Q: What does r2SCAN+rVV10 give for Ba2 Cu2 Pu1 Se5 [C2/m]?
A: The magnetization M is 0.00 μB per atom.

Q: What does DFT (r2SCAN) give for Ga2 Pd2 Y1 [P4/nmm]?
A: The formation enthalpy is -0.84 eV/atom.

Q: What does DFT (r2SCAN) give for Ca2 Pd5 Sb2 [P4/mmm]?
A: The reflectance at 450 nm is 48 %, the reflectance at 550 nm is 55 %, the reflectance at 633 nm is 53 % and the reflectance at 650 nm is 53 %.

Task: estimate the GW (G0W0 from r2SCAN) result for Ba1 O10 Si3 Y2 [P2₁/m].
Answer: theoretical smallest direct gap 7.79 eV, Z(VBM) 0.79, QP weight at the CBM 0.86, theoretical E_gap with SO coupling 7.77 eV and theoretical lowest direct bandgap including spin-orbit interaction 7.79 eV

Q: What does DFT (r2SCAN) give for Ca1 O3 [Aea2]?
A: The CBM effective mass is 1.50 m0.

Q: What does GW (G0W0 from r2SCAN) give for RbBrF6 [R-3m]?
A: The theoretical smallest direct gap is 7.51 eV, the Z(VBM) is 0.79, the QP weight at the CBM is 0.82, the theoretical E_gap with SO coupling is 7.26 eV and the theoretical lowest direct bandgap including spin-orbit interaction is 7.28 eV.

Task: estimate the r2SCAN+rVV10 result for C₂H₉N₄NaO₃S [P1̄].
Answer: elastic stiffness constant C11 29.5 GPa, elastic stiffness constant C12 13.0 GPa, elastic stiffness constant C13 14.1 GPa, elastic stiffness constant C22 36.3 GPa, elastic stiffness constant C23 20.2 GPa and elastic stiffness constant C33 48.8 GPa

Task: estimate the DFT (r2SCAN) result for NbVCo [Amm2].
Answer: free-carrier plasma frequency 1.63 eV, rms electron group velocity at E_F 1.27 ×10⁵ m/s, product of electrical resistivity ρ and carrier mean free path λ 25.3 ×10⁻¹⁶ Ω m², lowest Drude plasma frequency 1.59 eV, ω_p,max 1.66 eV and product of bulk resistivity and mean free path (ρ_0λ) along the optimal axis 24.8 ×10⁻¹⁶ Ω m²